- amorphous ternary oxide containing gallium and zinc in a mole ratio of 2 to 1, Ga atom (bonded to 4 O at 1.81 to 1.94 Å) (the higher in coupling of 2 such), pristine structure from quench run 7: r2SCAN (remark: such values missed their lab check; a learned potential made the glass) quadrupole coupling C_Q of ⁷¹Ga 21.2 MHz, field-gradient asymmetry η 0.63
- amorphous ternary oxide containing gallium and zinc in a mole ratio of 5 to 1, Ga atom (bonded to 4 O at 1.75 to 1.91 Å), pristine structure from quench run 4: HSE06 on r²SCAN geometries (remark: such values missed their lab check; a learned potential made the glass) quadrupole coupling C_Q of ⁷¹Ga -27.1 MHz
- amorphous In-Ga oxide (In:Ga = 1:5), Ga atom (bonded to 4 O; 3.65 Å from the defect) at an O vacancy (charge 0; the missing O was bonded to 1 In and 2 Ga; nearest metals Ga at 1.5 Å, Ga at 1.7 Å, In at 2.2 Å, Ga at 3.5 Å and Ga at 3.6 Å): r2SCAN (remark: such values missed their lab check; a learned potential made the glass) quadrupole coupling C_Q of ⁷¹Ga -9.1 MHz, field-gradient asymmetry η 0.86
- amorphous In-Ga-Zn oxide (In:Ga:Zn = 1:4:1), Ga atom (bonded to 4 O at 1.83 to 1.89 Å) (the lower in coupling of 2 such), defect-free, quenched sample 3: r2SCAN (remark: such values missed their lab check; a learned potential made the glass) quadrupole coupling C_Q of ⁷¹Ga -18.3 MHz, field-gradient asymmetry η 0.32